Simulation summary

compound & symmetry & method & modulus of rigidity (G) [GPa] & elastic modulus (E) [GPa] \\
\hline
Hf$_{6}$Co$_{16}$Ge$_{7}$ & Fm$\bar{3}$m, cubic & r²SCAN & 108 & 271 \\
ScSbS3 & Pnma & r²SCAN & 21 & 51 \\
Sc$_{2}$CoAgSn$_{2}$ & P3m1, trigonal & r2SCAN+rVV10 & 45 & 115 \\
La6Rh3Pd & P21/m & GGA-PBEsol & 13 & 35 \\
beta-Au$_{2}$Al & - & r²SCAN & 30 & 85 \\
Ag$_{2}$HgSiTe$_{2}$S$_{2}$ & C2, monoclinic & r2SCAN+rVV10 & 13 & 36 \\
ScMoGe & P$\bar{6}$2m, hexagonal & r²SCAN & 72 & 184 \\
Nb4VSi3 & I4/mcm & r²SCAN & 118 & 296 \\
MgCu2SiTe4 & #82 & r2SCAN+rVV10 & 22 & 58 \\
AuLa4Te3 & #221 & r2SCAN+rVV10 & 25 & 66 \\
CrGeSbO6 & P42nm & r2SCAN+U & 128 & 324 \\
NaErCl$_{4}$ & P2/c, monoclinic & r²SCAN & 10 & 27 \\
Y$_{2}$Mo$_{4}$O$_{15}$ & P2$_{1}$/c, monoclinic & r²SCAN & 28 & 71 \\
LaNiSn & Pnma, orthorhombic & r2SCAN+rVV10 & 35 & 90 \\
Dy$_{6}$RuCd$_{5}$ & Cmmm, orthorhombic & r²SCAN & 31 & 80 \\
Ac5Te7 & C2/m & r2SCAN+rVV10 & 18 & 48 \\
V$_{3}$AsO & Cmcm, orthorhombic & r²SCAN & 63 & 161 \\
Ca$_{2}$MnF$_{6}$ & I4/mmm, tetragonal & r2SCAN+U & 27 & 74 \\
cubic sodium selenoantimonate & - & r²SCAN & 5 & 14 \\
MgB2C2 & Pnnm & r2SCAN+rVV10 & 129 & 301 \\
AuPb$_{4}$ & Ccce, orthorhombic & r²SCAN & 9 & 25 \\
La$_{2}$Bi & I4/mmm, tetragonal & r2SCAN+rVV10 & 29 & 73 \\
CuFeO3 & R-3 & r2SCAN+U+rVV10 & 93 & 244 \\
AgCdInSe$_{3}$ & Cm, monoclinic & r2SCAN+rVV10 & 12 & 35 \\